First-principles data

Compound & Symmetry & System & Theory & Remark & RPBE potential of zero charge U$_{PZC}$ [V] & Double-layer capacitance (RPBE) [μF/cm²] \\
\hline
PdAg2Se & Cmcm & face: (1 1 0) & RPBE & on (110) & -0.58 & 12.4 \\
NiAuIn$_{2}$ & Fm$\bar{3}$m & - & RPBE & on (111) & -0.45 & 16.1 \\
Fe5Ni3 & P4/mmm & - & RPBE & on (104) & -0.15 & 25.7 \\
PdAg$_{2}$Sn$_{4}$ & C2/m & face: (2 0 -1) & RPBE & on (20−1) & -0.65 & 16.4 \\
NiGeSb & Pbca & - & RPBE & on (010) & -0.40 & 15.3 \\
Co$_{3}$Pd$_{5}$ & Cmmm & - & RPBE & on (221) & -0.01 & 16.4 \\
NbNi6Te2 & I4mm & - & RPBE & on (001) & -0.64 & 13.8 \\